Calculated properties

NbSSe, 2D form, biaxial strain ε_∥ = +2% by PBEsol -> min. optical phonon freq. at Γ (imag. as negative) 152.6 cm⁻¹
CuPt-ordered InP0.5As0.5, uniaxial ε_[0001] = +1%, ε_⊥ = 0 by PBE+D3(BJ) -> min. optical phonon freq. at Γ (imag. as negative) 44.16 cm⁻¹
MgPbBr2I2 [Pmm2, #25] by MACE-MPA-0+D3(BJ) (machine-learned potential) (remark: doubtful: it relaxed to a cell whose proportions differ from the given one's by over 8%) -> min. optical phonon freq. at Γ (imag. as negative) -30.62 cm⁻¹
InGaSb2 [P3m1] by PBEsol -> min. optical phonon freq. at Γ (imag. as negative) 30.76 cm⁻¹
B3NPAs [P3m1] by PET-OMAD-S (machine-learned potential) -> min. optical phonon freq. at Γ (imag. as negative) 153.9 cm⁻¹
calcium difluoride [Pnnm, #58] by PBEsol -> min. optical phonon freq. at Γ (imag. as negative) 47.62 cm⁻¹, direction-averaged optical dielectric constant 2.123, directionally averaged long-wavelength refractive index 1.457; vs measured: CaF2 (Fm-3m): electronic permittivity 2.036 (extrapolated from visible refractive index, refractive index dispersion), refractive index 1.43 (mean index)
Mo2W [P-3m1, #164], uniaxial ε_[0001] = +3%, ε_⊥ = 0 by PET-OMat-S (machine-learned potential) -> min. optical phonon freq. at Γ (imag. as negative) 174.4 cm⁻¹
ordered Hf0.5Ti0.5O2 [P-4m2, #115] by PBE -> min. optical phonon freq. at Γ (imag. as negative) -138.0 cm⁻¹
ordered Hf0.5Zr0.5O2 [P-4m2, #115] by PBEsol -> min. optical phonon freq. at Γ (imag. as negative) 92.30 cm⁻¹
YGaN2 [P3m1, #156] by PBE -> min. optical phonon freq. at Γ (imag. as negative) 138.6 cm⁻¹
ordered Mg0.5Hg0.5Se0.75Te0.25 [Cm, #8] by PBE -> min. optical phonon freq. at Γ (imag. as negative) 23.11 cm⁻¹
Al5NP2As2 [R3m, #160] by PET-OMAD-S (machine-learned potential) -> min. optical phonon freq. at Γ (imag. as negative) 51.92 cm⁻¹
CsCl-type SiRu [Pm-3m], +1.6% biaxial strain in the (001) plane by PBEsol -> min. optical phonon freq. at Γ (imag. as negative) 216.7 cm⁻¹
BiSbI6, 2D form, biaxial strain ε_∥ = +1.6% by r2SCAN -> min. optical phonon freq. at Γ (imag. as negative) 28.30 cm⁻¹
Hf2GaAgO6 [P4/mmm, #123] by MACE-MPA-0 (machine-learned potential) -> min. optical phonon freq. at Γ (imag. as negative) -199.4 cm⁻¹
TiMoN2 [Pmm2] by r2SCAN -> min. optical phonon freq. at Γ (imag. as negative) 256.7 cm⁻¹